r2SCAN gives La₄GaC (Cmc2₁) (remark: metallic, and in good metals electrons carry most of the heat) a Pugh ratio (K/G) of 2.74, a longitudinal sound velocity of 3.05 km/s, a transverse acoustic velocity of 1.51 km/s, an average elastic wave velocity vm of 1.70 km/s, a Debye temperature of 165 K and a κ_min of 0.36 W/(m K). r2SCAN predicts that Zr₂RhGe (Pmc2₁) has an average partial charge on zirconium by Bader partitioning of 1.56 e, an average partial charge on rhodium by Bader partitioning of -1.68 e and an average partial charge on germanium by Bader partitioning of -1.43 e. r2SCAN predicts that Y₂Ni₃Si₅ (Ibam) has a (ρλ)_max (worst transport axis) of 36.0 ×10⁻¹⁶ Ω m². r2SCAN+rVV10 gives Rb3La2AcTe6 (C2/m) a b-axis hole mass mh,b of 0.63 m_0, a hole effective mass along the a axis of 0.63 m_0 and a hole effective mass mh* normal to the (001) plane of 2.6 m_0. r2SCAN predicts that Ca₂Ir₅B₄ (Fmmm) has an abs. cross section per particle volume (small sphere in water, 400–700 nm) of 15 μm²/μm³ and an abs. cross section per particle volume (small sphere in water, 700–1350 nm) of 4.7 μm²/μm³. r2SCAN+rVV10 gives CsYZnCl6 (P312) a ΔEf of -2.19 eV atom⁻¹. r2SCAN shifted to the HSE06 gap + SOC gives K₂PbHgI₄ (C2/m) a calculated energy difference ΔE (absorption onset minus band gap) of 0.07 eV, a direct-transition absorption onset at α = 10 × 10⁴ cm⁻¹ of 2.96 eV, a direct optical absorption coefficient α at λ = 589 nm of 0.00 per μm and an ideal PCE at 0.5 μm absorber thickness (direct transitions only) of 12.7 %. r2SCAN+rVV10 gives C10H2Cl4F3NO2 (P-1) a me* (6° from [100]) of 11 m_0 and an electron effective mass along a direction 15° from the reciprocal axis c* of 22 m_0.